tetragonal AgGaSiSe₄ (space group I4̄), Si-site Al (Al_Si), under the most favorable growth conditions for the defect; r2SCAN+rVV10 with HSE06 band edges (remark: further charges may be stable); formation energy with Fermi level in mid gap -0.14 eV
BaAl4O7 (space group Pmn21), interstitial Al, in the growth that favours it most; r2SCAN with HSE06 band edges (remark: further charges may be stable); formation energy with Fermi level in mid gap -0.16 eV
rhombohedral GeSb₂Te₄ (space group R3m), antisite Te on the Sb sublattice (Te_Sb), 3a site, fractional coordinates 0, 0, 0.57, growth limit where the defect forms most readily; r2SCAN+rVV10 with HSE06 band edges (remark: further charges may be stable); formation energy with Fermi level in mid gap 1.04 eV
tetragonal BaAu₂O₄ (space group I4₁/a), Ba vacancy defect (Vac_Ba), Δμ from equilibrium with the host's decomposition products; r2SCAN with HSE06 band edges; formation energy with Fermi level in mid gap 3.84 eV
trigonal Cs₂HfF₆ (space group P3̄m1), native F interstitial (Fᵢ), under the most favorable growth conditions for the defect; r2SCAN with HSE06 band edges (remark: further charges may be stable); formation energy with Fermi level in mid gap -0.16 eV
rhombohedral Sr₂CuO₂Br (space group R3̄m), Sr-site La (La_Sr), under the most favorable growth conditions for the defect; r2SCAN with HSE06 band edges; formation energy with Fermi level in mid gap 1.07 eV
tetragonal MgZrN₂ (space group I4₁/amd), antisite Mg on the Zr sublattice (Mg_Zr), under the most favorable growth conditions for the defect; r2SCAN with HSE06 band edges (remark: further charges may be stable); formation energy with Fermi level in mid gap 1.74 eV
cubic Sn₆SiO₈ (space group F4̄3m), O vacancy defect (Vac_O), site 16e, (x, y, z) = (0.9, 0.9, 0.9), μ limit with the lowest defect E_form; r2SCAN with HSE06 band edges (remark: further charges may be stable; The perfect crystal gains by a distortion that a defect or a carrier set off in another calculation, so it is probably unstable at 0 K, and these numbers are for the undistorted form); formation energy with Fermi level in mid gap 0.92 eV
trigonal Mg₂ZnO₃ (space group P3̄m1), H interstitial defect (Hᵢ), under the most favorable growth conditions for the defect; r2SCAN with HSE06 band edges; formation energy with Fermi level in mid gap 1.59 eV
rhombohedral KNdS₂ (space group R3̄m), Nd vacancy defect (Vac_Nd), under the most favorable growth conditions for the defect; r2SCAN+rVV10 with HSE06 band edges (remark: further charges may be stable); formation energy with Fermi level in mid gap 2.75 eV
orthorhombic Ag₂SnSe₂S (space group Cmc2₁), Sn-site Al (Al_Sn), under the most favorable growth conditions for the defect; r2SCAN+rVV10 with HSE06 band edges; formation energy with Fermi level in mid gap 0.60 eV
rhombohedral AgCu₃O₂ (space group R3̄m), antisite Ag on the Cu sublattice (Ag_Cu), under the most favorable growth conditions for the defect; r2SCAN with HSE06 band edges; formation energy with Fermi level in mid gap 0.61 eV